Calculated properties

## a-SiO2 with an OH site density of 4.1 sites/nm², Hf(NO3)4 adsorbed on a full inhibitor layer of (dimethylamino)trimethylsilane (bound by SiMe3(NMe2) + H* → SiC3H9* + C2H7N; 2.8 per nm²), less one molecule per cell,, cell footprint 1.45 nm², gas pressure set to 10 Pa
transition-state theory on HSE06-D3(BJ)//r2SCAN+rVV10 results
remark: not checked against measurements; one patch of a glass that a learned potential made; the slab has a lower form; with estimated vibrations
base-10 logarithm of the equilibrium fractional coverage of the intact adsorbate at 250 °C, without reactions: -8.4